- Si dangling bond back-bonded to two N and one O near the Si4O5N2/Si(001) interface, within non-crystalline Si4O5N2, 1.9 Å from interface no. 1: HSE06 (remark: one site in one model; one charge is only metastable; this method missed its lab check) Et − Ev (0/-1), Si 1.59 eV, energy from the 0/-1 defect level up to the conduction band minimum of silicon -0.47 eV, 0/-1 CTL referenced to the VBM of amorphous Si4O5N2 4.03 eV, Ec − E(0/-1), amorphous Si4O5N2 1.98 eV
- cyclic CH2CH2CH2CH2CH2CH2 adsorbed on the Mo(111) surface: r2SCAN+rVV10//rev-vdW-DF2 (remark: the same calculation in rev-vdW-DF2 missed its lab check on binding energies) harmonic Gibbs free energy of adsorption at 10 Pa and 200 °C 0.33 eV, harmonic Gibbs free energy of adsorption at 10 Pa and 300 °C 0.55 eV, harmonic Gibbs free energy of adsorption at 10 Pa and 400 °C 0.77 eV